Task: estimate the GGA-PBEsol result for AlAg4Sc5 (No. 123).
Answer: bulk elastic modulus 90 GPa

Q: What does SevenNet-l3i5 (machine-learned potential) give for Au5Si (No. 12)?
A: The bulk elastic modulus is 100 GPa.

Task: estimate the optPBE-vdW result for InZnRbCl6 (No. 149).
Answer: bulk elastic modulus 20 GPa

Q: What does PET-OMat-S (machine-learned potential) give for NiMg3O4 (No. 65)?
A: The bulk elastic modulus is 162 GPa.

Q: What does PET-OMat-S (machine-learned potential) give for Ni4Pt2FeMn (No. 25)?
A: The bulk elastic modulus is 92 GPa.

Q: What does MACE-MPA-0 (machine-learned potential) give for Sn4CuPdNi2 (No. 164)?
A: The bulk elastic modulus is 90 GPa.

Q: What does PET-OMat-S (machine-learned potential) give for Pb3Zn2Te5 (Cm) (remark: doubtful: it relaxed to a cell whose proportions differ from the given one's by over 8%)?
A: The bulk elastic modulus is 22 GPa.

Task: estimate the GGA-PBEsol result for Y2CuAl (P4/mmm).
Answer: bulk elastic modulus 72 GPa

Task: estimate the GGA-PBEsol result for Al8PAs3Sb4 (No. 5).
Answer: bulk elastic modulus 64 GPa

Task: estimate the GGA-PBEsol result for Ru2CuAg2 (No. 139).
Answer: bulk elastic modulus 180 GPa

Q: What does SevenNet-0+D3(BJ) (machine-learned potential) give for K2ZnCl4 (C2/m)?
A: The bulk elastic modulus is 22 GPa.

Task: estimate the r²SCAN result for Rb3CsP2Br10 (No. 25) (on the lattice of CsRb3P2Cl10).
Answer: bulk elastic modulus 26 GPa